* LuMgNO [P4/mmm, tetragonal]: r2SCAN elastic constant C44 140.2 GPa, Poisson's ratio (Hill average) 0.189, longitudinal speed of sound in a polycrystal 6.604 km/s, transverse speed of sound in a polycrystal 4.092 km/s, elastic Debye temperature 588.8 K